First-principles data

Calculations on As2Te5 (space group #12) with r2SCAN+SOC (remark: The undoped crystal's own electrons and holes change the coefficient by 10 μV/K or more up to 10²⁰ per cm³ at 300 K, up to 10²⁰ at 600 K and up to 10²¹ at 900 K, and the second set's often at heavier doping and lower temperature too. Those values, of which some even have their sign reversed, hang on the overlap, and on giving electrons and holes the same relaxation time. r2SCAN can close a real gap. HSE06 gives these bands no gap) yield an intrinsic conductivity per unit relaxation time (σ/τ) at T = 300 K of 6.7 ×10¹⁸ per Ω m s, an intrinsic conductivity per unit relaxation time (σ/τ) at T = 600 K of 10 ×10¹⁸ per Ω m s and an intrinsic conductivity per unit relaxation time (σ/τ) at T = 900 K of 16 ×10¹⁸ per Ω m s.